DFT results

crystal; space group; system; theory; result
InAlPSb; R3m; (11-20) surface, 6.3 Å film; PET-OMat-S (machine-learned potential); surface energy γ 0.4 J/m^2
Cu2GeTe3; Cm; Ge-site Zn, 1 in 5; MACE-MPA-0 (machine-learned potential); energy of substitution -0.6 eV